Computed values

PdPtAsI (space group R3m), 2D sheet, 1 layer / PBE+D3(BJ) / mean distance to the closest neighbouring atom: 2.556 Å / z_max − z_min of the atomic positions: 3.641 Å / a: 3.962 Å
GeTe, (11-20)-oriented film, about 8 Å thick, with Pb for the outermost Ge / rev-vdW-DF2 / mean distance to the closest neighbouring atom: 2.948 Å / z_max − z_min of the atomic positions: 6.887 Å / distance from a substituent to the closest unsubstituted atom of the slab: 3.014 Å
YTlGe (space group Cmcm), (010) surface, 10.3 Å film / DFT-PBE / mean distance to the closest neighbouring atom: 2.950 Å / film thickness (nucleus to nucleus): 8.236 Å / smallest interatomic separation: 2.917 Å
CrNbSe4 (space group Pmn21), 2D sheet, 2 layers / rev-vdW-DF2 / mean distance to the closest neighbouring atom: 2.513 Å / z_max − z_min of the atomic positions: 9.542 Å / average spacing between neighboring layers: 6.259 Å
In3Al3P3Sb2As (space group P31m), (10-10) facet, 18.9 Å film / DFT-PBE / mean distance to the closest neighbouring atom: 2.519 Å / film thickness (nucleus to nucleus): 18.14 Å / smallest interatomic separation: 2.350 Å
AlB2-type MgB2, (11-20) facet, 6.2 Å film / DFT-PBE / mean distance to the closest neighbouring atom: 1.898 Å / film thickness (nucleus to nucleus): 4.829 Å / smallest interatomic separation: 1.581 Å
Ta (space group Im-3m), (110) facet, 9.3 Å film / DFT-PBEsol / mean distance to the closest neighbouring atom: 2.756 Å / film thickness (nucleus to nucleus): 6.747 Å / smallest interatomic separation: 2.756 Å
Pb2SSe (space group P4mm), (110) surface, 9.2 Å film / DFT-PBE / mean distance to the closest neighbouring atom: 2.843 Å / film thickness (nucleus to nucleus): 6.070 Å / smallest interatomic separation: 2.713 Å